Q: What does r²SCAN give for Ga_i in amorphous TiB2 (atom relaxed after insertion at the largest voids, unweighted mean over sites) (remark: this method missed its lab check; a learned potential made the glass; other atoms move most in some hops; the glass settled further at some sites; an estimate, as the glass settled further at some sites; single hops understate the barrier to diffusion)?
A: The solution energy at the easiest hop's saddle against bulk Ga is 2.23 eV.

Q: What does r²SCAN give for Ta on Mo's site next to a vacancy of S in 2H-MoS2 (P63/mmc) (2H polytype, at the measured lattice, charge -1, atom: S with 2 Mo at 2.38 Å and 1 Ta at 2.41 Å, 2.4 Å from the defect) (remark: the vacancy's electrons may be shared out unevenly)?
A: The ground-state partial charge on sulfur from Bader analysis is -0.75 e and the Bader charge difference Δq of S (defective minus pristine crystal) is -0.13 e.

Task: estimate the HSE06 on r²SCAN geometries result for an O atom (bonded to 2 Ga and 1 Zn; 3.18 Å from the defect) at interstitial H (charge -1; as a hydroxyl; nearest metals Ga at 2.4 Å, Zn at 2.6 Å, Zn at 2.7 Å, Zn at 2.8 Å and Zn at 2.8 Å) in a-Ga-Zn-O (cation ratio Ga:Zn = 1:5) (remark: such values missed their lab check; a learned potential made the glass; metals trap two of the electrons, and in HSE06 such forms are almost never as stable as charge +1; includes a lasting rearrangement of the glass).
Answer: ¹⁷O QCC (C_Q) 4.71 MHz

Q: What does HSE give for As on Si's site with added H near the interface of SiO2 on Si0.75Ge0.25(001) strained to Si (within Si0.75Ge0.25, 3.5 Å from interface no. 1) (remark: one site in one model)?
A: The net spin polarization N↑ − N↓ in charge state +1 is 1 μ_B and the maximum Hirshfeld spin moment on a single atom (As), charge state +1 is 0.40 μ_B.

Q: What does RPBE//rev-vdW-DF2 give for the reaction Al(Me-amd)I2* → Al(Me-amd)I* + I* on Al-terminated NiAl(100) (Me-amd: N,N'-dimethylacetamidinate) (remark: a bond is so stretched that an adsorbate may be little more than its pieces; close to its periodic image, so may depend on the cell's size; no saddle was found on the path)?
A: The energy barrier of the proposed pathway from the adsorbed reactant is 0.16 eV.

Task: estimate the LAK on r²SCAN geometries result for an O atom (bonded to 2 In, 1 Ga and 1 Zn at 1.87 to 2.45 Å) in non-crystalline In–Ga–Zn oxide with [In]:[Ga]:[Zn] = 3:1:1 (pristine, quenched model 8) (remark: such values missed their lab check; a learned potential made the glass).
Answer: ¹⁷O QCC (C_Q) -3.92 MHz

Q: What does r²SCAN+rVV10 give for the reaction Si-C + CH3OH → Si-OCH3 + H-C of one molecule with one Si-C bond in hydrogenated amorphous SiC with 42 atomic percent hydrogen (simulated as Si40C44H60) (at one 1.91 Å bond picked for a low transition state, with the attacked Si bonded to 1 H and 3 C, and the leaving C to 1 H and 3 Si at angles of 101°, 103° and 131° to the bond, with the molecule beside it, before it reacts) (remark: the glass is a bond-switching model)?
A: The leaving-group distance d(Si–C_lg) at the attacked Si is 1.94 angstrom, the distance between the attacked Si and the O of the molecule is 2.65 angstrom, the distance between the O of the molecule and the transferred H is 0.97 angstrom and the distance d(C–H) between the leaving and transferred atoms is 3.35 angstrom.

Q: What does CCSD(T)//ωB97X-D3(BJ) give for the gas-phase reaction SiHCl2CH3 + HCl → SiHCl3 + CH4?
A: The enthalpy change from reactants to products at 298 K is -79.6 kJ/mol.

Q: What does r²SCAN give for a complex of hydrogen in an interstitial position and hafnium-site barium (H_i–Ba_Hf) in monoclinic HfO2 (total spin moment of 0 μB in the +1 charge state and 1 μB in the 0 charge state) (remark: one charge is never the lowest (negative U); the carrier changes its orbital on the way; from an extrapolated curve; such barriers missed their lab check, and real ones can be far lower)?
A: The classical electron capture barrier at charge +1 from the configuration coordinate diagram is 0.01 eV and the electron capture barrier from Marcus theory (initial charge state +1) is 0.00 eV.

Task: estimate the r²SCAN result for an O atom (bonded to 1 In and 3 Zn; 3.13 Å from the defect) at an O vacancy (charge 0; the missing O was bonded to 1 In and 2 Zn; nearest metals Zn at 1.6 Å, Zn at 1.6 Å, In at 1.9 Å, Zn at 3.3 Å and Zn at 3.4 Å) in amorphous In-Zn oxide (In:Zn = 1:2) (remark: not checked against measurements; a learned potential made the glass; with the core hole its sign may differ).
Answer: initial-state oxygen 1s core-electron binding energy minus its mean value in the film without defects -0.13 eV and initial-state chemical shift of the O 1s XPS binding energy from the same atom's defect-free value 0.02 eV

Q: What does r²SCAN+rVV10 give for a Fe monomer at a close-packed step on Ir(100)?
A: The adatom energy at the step bottom relative to the terrace is -0.223 eV.

Task: estimate the DFT-LDA result for a single layer of SnS-type SnSiSeTe with Si and Se in the upper sublayer and Sn and Te in the lower sublayer (after relaxation of an initially polar structure) (remark: not checked against measurements; another form is lower than the polar one).
Answer: valence-band maximum (VBM) vs. vacuum above the slab -4.716 eV and conduction band minimum relative to the top vacuum level -4.204 eV

Task: estimate the r²SCAN+rVV10 result for an S atom (in F2S, which has no bond to the surface; bonded to 2 F) of reacted SF4 (split into F2S (with no bond to the surface) and 2 × F (on Si)) on Cl-terminated Si(100)-(2×1) (one Cl per dimer atom) (at a coverage of 0.85/nm²) (remark: other products may be lower).
Answer: S–F bond length 1.60 angstrom and height above the topmost non-hydrogen atom of the adsorbate-free surface 1.6 angstrom

Q: What does DD-r²SCAN give for a complex of the oxygen self-interstitial and yttrium-site germanium (O_i–Ge_Y) in cubic Y2O3 (charge-state-specific ground-state geometry) (remark: not checked against measurements)?
A: The relaxation volume (charge state +1, electron reservoir at the VBM) is -6.2 Å^3, the relaxation volume ΔV_rel of the +1 charge state, Fermi energy at the conduction band edge is -1.5 Å^3, the (dE_f/dε_∥)_min over orientations, (001) biaxial strain, tension positive, q = +1, EF = E_VBM is 37 meV/%, the biaxial strain coefficient of the defect formation energy ((001) plane, tensile positive), highest value over all orientations, charge state +1, Fermi energy at the valence-band edge is 72 meV/%, the rate of change of the formation energy with uniaxial-stress tensile strain along [110], q = +1, Fermi energy at the valence band edge, lowest value over orientations is -14 meV/% and the formation energy change per unit tensile strain under [110] uniaxial stress, highest value over orientations, q = +1, EF at the valence band maximum is 58 meV/%.

Q: What does HSE06 on r²SCAN+rVV10 geometries give for ZrO2 (polar orthorhombic, No. 29) doped with Y on 6.25% of cation sites and H on 3.12% of anion sites (fully relaxed, one Zr30Y2O62H2 SQS, lowest unconstrained polarization switching pathway found for 32 f.u.) (remark: not checked against measurements; its saddle is one of uniform reversal)?
A: The polarisation switching barrier is 36.8 meV per formula unit.

Q: What does PBEsol on r²SCAN+rVV10 geometries give for a wurtzite Al0.67Sc0.33N(0001) film sandwiched between Ti-terminated TiN(111) electrodes under short-circuit conditions (8 cation planes thick, ordered alloy with zigzag chains of the rarer cation, rock-salt TiN strained to fit the film, abrupt single-domain model, polarized from bottom to top, with one N vacancy in the outermost layer at the top interface, one per 55 Å², neutral cell) (remark: not checked against measurements; the electrode is strained by up to 5.6%)?
A: The uncorrected E_form per vacancy with μ set by N2 at 0 K is 2.92 eV.